Y3Si2C2 [I4/mmm, No. 139], using the U3Si2C2 cell parameters by HSE06 hybrid DFT (remark: doubtful: it relaxed to a cell whose proportions differ from the given one's by over 8%) -> theoretical E_gap 0.0 eV
MoMn2Al5 [I4/mmm, No. 139] by optB86b-vdW -> DOS near EF (about ±0.2 eV) 0.606 states/eV per atom, spin polarization near the Fermi level -10.97 %, max. atomic spin moment ms 2.014 μB
thallium(I) hexafluoroantimonate [R-3, No. 148] by TM -> V/N 15 Å³ per atom
CuAgIrBr6 [R3, No. 146], ε_biax = -1.2% in the (0001) plane by rVV10 (remark: doubtful: the smearing may have much effect on the result) -> spin polarization near the Fermi level -41.46 %, max. atomic spin moment ms 0.307 μB
Cs4Sr2Cl4IBr3 [Amm2, No. 38] by r2SCAN meta-GGA -> me* 0.39 m_e
RbNaLiNiO2 [I-4m2, No. 119] by DFT (PBEsol) -> DOS near EF (about ±0.2 eV) 0.762 states/eV per atom, spin polarization near the Fermi level -100 %, max. atomic spin moment ms 0.740 μB
Sc3BiO [Pm-3m, No. 221], using the Sc3InO cell parameters by MACE-MPA-0 (machine-learned potential) -> Voigt–Reuss–Hill shear modulus 37.66 GPa, Young's modulus (Voigt–Reuss–Hill average) 101.6 GPa, elastic constant C11 150.4 GPa, elastic constant C12 92.91 GPa, elastic constant C44 45.12 GPa, polycrystalline Poisson's ratio ν (Hill average) 0.349
vanadium(IV) oxide [Cmcm, No. 63], ε_biax = +2.25% in the (001) plane by PET-OMat-S (machine-learned potential) -> elastic strain energy 7.924 meV atom⁻¹, mean biaxial stress (tension positive) 4.507 GPa
SrSb4O6Br2 [I4/mmm, No. 139] by PBEsol+D3(BJ) (remark: doubtful: it includes the strain energy of another functional's geometry) -> formation energy per atom -1.6 eV/atom
ReFe2Al [F-43m, No. 216], using the MnFe2Al cell parameters by SevenNet-0 (machine-learned potential) -> bulk modulus K 228 GPa
Mg3Hg5S8 [R3m], at 1 GPa by HSE06 hybrid DFT -> length of lattice vector a 4.107 Å, c 79.93 Å, theoretical density 5.684 g/cm^3, average nearest-neighbor distance 2.488 Å, shortest bond length from Hg to its first coordination sphere 2.535 Å, first-shell Hg bond distance (max.) 2.552 Å
carbon dioxide phase III by M11 -> theoretical direct band gap 14.12 eV
Sn3GeO8 [Immm], -1.6% biaxial strain in the (001) plane by DFT (PBEsol) -> V/N 11 Å³ per atom
AuCd2InSe4 [I-42m] by DFT-LDA -> theoretical E_gap 0.0 eV
TaRh [Pnma, No. 62] by HSE06 hybrid DFT -> V/N 16 Å³ per atom
β-dimagnesium silicide, +0.8% [111] uniaxial strain by PET-MAD-S 1.6 (machine-learned potential) -> elastic strain energy 0.501 meV atom⁻¹, uniaxial stress (tension positive) 0.914 GPa